DFT results

r2SCAN run on alpha-PbO2-type SnO₂ [Pbcn], absolute temperature 300 K finished: frequency at 50% cumulative lattice thermal conductivity = 81 cm-1, frequency at 90% cumulative lattice thermal conductivity = 217 cm-1